crystal, system, method, remark, result
AlH3/Ru(0001), -, rev-vdW-DF2, this method missed its lab check, "surface binding energy of the adsorbate, Eb (negative if bound) -3.70 eV; energy of formation from Al(s) and H2(g) -2.32 eV"
"MgCp2 adsorbed on fluorinated wurtzite ZnO(10-10), with 11.9 F per nm²", 0.75 intact molecules per nm², RPBE-D3//r²SCAN+rVV10, "not checked against measurements; partly dissociated, with a bond stretched by over 18%; the gap nearly closes, so it's sensitive to the cell and method; the surface is metastable, as it has a lower form; a bond of the surface opens", "adsorption energy, negative when adsorption is favourable -1.55 eV"
"SnCl4 adsorbed on hydroxylated anatase TiO2(001), with 4.7 terminal OH per nm²", "coverage 0.78 per nm², intact", r²SCAN+rVV10, not checked against measurements; the real surface's reconstruction is left out, "adsorption energy, negative when adsorption is favourable -0.83 eV"
"atomic Cl adsorbed on hydroxylated monoclinic HfO2(-111), with 2.3 terminal OH, 2.3 bridging OH and 2.3 H2O per nm²", coverage 0.76 per nm², RPBE-D3//r²SCAN+rVV10, not checked against measurements, "adsorption energy, negative when adsorption is favourable -1.11 eV; E(adsorbate/surface) − E(surface) − ½E(Cl2) 0.19 eV"